When the (001) facet of CoCaF4 (#88) (8.2 Å film) is calculated with r2SCAN+rVV10, the magnetization M is 0.5 Bohr magnetons per atom. When the (100) facet of Pd2Co5 (#12) (8.4 Å film) is calculated with LDA, the magnetization M is 1.3 Bohr magnetons per atom. When the (0001) facet of IrFe3 (#166) (5.1 Å film) is calculated with LDA, the magnetization M is 1.9 Bohr magnetons per atom. We ran r2SCAN on the (110) facet of GaCoRhHf (#216) (6.5 Å film) and found that its magnetization M is 0.3 Bohr magnetons per atom.